Compound  Method  E<sub>v</sub>(film) - E<sub>v</sub>(substrate) [eV]  E<sub>c</sub>(film) - E<sub>c</sub>(substrate) [eV]
SrTe (100) on a BaSiO<sub>3</sub> (001) substrate  r2SCAN+rVV10 with HSE06 band edges  3.19  -1.07